## BaCu$_3$Ga$_5$ (I4mm)
DFT (r2SCAN) results
total magnetic moment per atom: 0.0 Bohr magnetons per atom

## Al$_7$Te$_{10}$ (R32)
r2SCAN+rVV10 results
density: 4.45 g cm⁻³
energy relative to competing phases: -5 meV per atom
cohesive energy: 3.54 eV atom⁻¹

## LaGa3O3 (P1)
DFT (r2SCAN) results
average volume per atom: 17 A^3/atom

## Mg5B2 (P-6m2)
DFT (r2SCAN) results
density: 2.03 g cm⁻³
energy relative to competing phases: 21 meV per atom
cohesive energy: 3.05 eV atom⁻¹
Fermi-level density of states: 0.29 per eV per atom

## Rh3SbTe5 (Pnma)
r2SCAN+rVV10 results
total magnetic moment per atom: 0.0 Bohr magnetons per atom

## Mg3BN3 (P63/mmc), (10-10) surface
DFT (r2SCAN) results
ionisation energy: 3.8 eV

## Ta$_6$Co$_7$ mu phase
DFT (r2SCAN) results
rigidity modulus: 103 GPa
Young's modulus E: 265 GPa

## quartz-type BPO4 (P3121)
r2SCAN0 results
calculated bandgap energy: 10.7 eV

## Sc$_2$SbTe$_3$ (Cm)
r2SCAN+rVV10 results
E$_f$: -1.2 eV atom⁻¹

## LiCuIn$_2$Te$_4$ (Pc)
r2SCAN+rVV10 results
calculated bandgap energy: 1.1 eV

## GaSi$_3$ (P-3m1)
DFT (r2SCAN) results
density: 3.14 g cm⁻³
energy relative to competing phases: 71 meV per atom
cohesive energy: 4.14 eV atom⁻¹
Fermi-level density of states: 0.15 per eV per atom

## TaVGe2 (P21)
DFT (r2SCAN) results
calculated bandgap energy: 0.0 eV